Simulation summary

adsorbed Cu monomer on a pseudomorphic Ru double layer on Ir(111) by transition-state theory on RPBE with r2SCAN+rVV10's prefactor (remark: not checked against measurements; the added element's arrangement is assumed; only a scale, as the barrier is under 3 kT) → site-to-site jump frequency per path along the easiest direction at 100 °C 1.1e+11 s⁻¹, site-to-site jump frequency per path along the easiest direction at 250 °C 2.5e+11 s⁻¹, site-to-site jump frequency per path along the easiest direction at 400 °C 4.1e+11 s⁻¹
a single Ta adatom on W(110) by transition-state theory on RPBE with r2SCAN+rVV10's prefactor (remark: the same calculation in r2SCAN+rVV10 missed its lab check on barriers) → site-to-site jump frequency per path along the easiest direction at 25 °C 1.0 s⁻¹, site-to-site jump frequency per path along the easiest direction at 100 °C 280 s⁻¹, site-to-site jump frequency per path along the easiest direction at 250 °C 170000 s⁻¹, site-to-site jump frequency per path along the easiest direction at 400 °C 5.9e+06 s⁻¹
single ruthenium adatom on ruthenium (0001) with zirconium on a quarter of the top-layer lattice sites by transition-state theory on r2SCAN+rVV10 (remark: not checked against measurements; the added element's arrangement is assumed) → site-to-site jump frequency per path along the easiest direction at 25 °C 2.2e-09 s⁻¹, site-to-site jump frequency per path along the easiest direction at 100 °C 4e-05 s⁻¹, site-to-site jump frequency per path along the easiest direction at 250 °C 3.0 s⁻¹, site-to-site jump frequency per path along the easiest direction at 400 °C 1500 s⁻¹
adsorbed Cu monomer on a pseudomorphic Ir double layer on Rh(111) by transition-state theory on r2SCAN+rVV10 with PBEsol's prefactor (remark: not checked against measurements; the program warned about an electronic state; the slab's magnetism may be an artefact; the added element's arrangement is assumed) → site-to-site jump frequency per path along the easiest direction at 25 °C 4.8e+09 s⁻¹, site-to-site jump frequency per path along the easiest direction at 100 °C 1.6e+10 s⁻¹, site-to-site jump frequency per path along the easiest direction at 250 °C 6.6e+10 s⁻¹
a single Ru adatom on one layer of pseudomorphic Zn on Cu(100) by transition-state theory on RPBE (remark: not checked against measurements; the adatom is metastable, as it's lower once it enters or rearranges the surface; the adatom is partly embedded, or the surface buckles under it; functionals disagree on its spin; the added element's arrangement is assumed; the prefactor is assumed, and may be tenfold off) → site-to-site jump frequency per path along the easiest direction at 25 °C 76000 s⁻¹, site-to-site jump frequency per path along the easiest direction at 100 °C 3.7e+06 s⁻¹, site-to-site jump frequency per path along the easiest direction at 250 °C 3.4e+08 s⁻¹, site-to-site jump frequency per path along the easiest direction at 400 °C 4.4e+09 s⁻¹
Au monomer on Ag(111) by transition-state theory on r2SCAN+rVV10 (remark: this method missed its lab check on barriers; only a scale, as the barrier is under 3 kT) → site-to-site jump frequency per path along the easiest direction at 100 °C 9.9e+10 s⁻¹, site-to-site jump frequency per path along the easiest direction at 250 °C 2e+11 s⁻¹, site-to-site jump frequency per path along the easiest direction at 400 °C 3e+11 s⁻¹
single Ru adatom on Mo(110) covered by one pseudomorphic W layer by transition-state theory on r2SCAN+rVV10 (remark: not checked against measurements; the added element's arrangement is assumed) → site-to-site jump frequency per path along the easiest direction at 25 °C 0.0053 s⁻¹, site-to-site jump frequency per path along the easiest direction at 100 °C 4.4 s⁻¹, site-to-site jump frequency per path along the easiest direction at 250 °C 9400 s⁻¹, site-to-site jump frequency per path along the easiest direction at 400 °C 660000 s⁻¹
single cobalt adatom on cobalt (0001) with nickel on a quarter of the top-layer lattice sites by transition-state theory on r2SCAN+rVV10 with RPBE's prefactor (remark: not checked against measurements; the added element's arrangement is assumed) → site-to-site jump frequency per path along the easiest direction at 25 °C 6.6e+09 s⁻¹, site-to-site jump frequency per path along the easiest direction at 100 °C 2.2e+10 s⁻¹, site-to-site jump frequency per path along the easiest direction at 250 °C 8.4e+10 s⁻¹
Hf monomer on Ni(111) by transition-state theory on RPBE (remark: the same calculation in r2SCAN+rVV10 missed its lab check on barriers) → site-to-site jump frequency per path along the easiest direction at 25 °C 2.7e+10 s⁻¹, site-to-site jump frequency per path along the easiest direction at 100 °C 6.2e+10 s⁻¹